First-principles data

Ag6InAl (space group R-3), neutral In vacancy, 32-atom cell by r2SCAN+SOC => density of electronic states g(E) within roughly 0.4 eV on either side of the Fermi level 0.294 states/eV per atom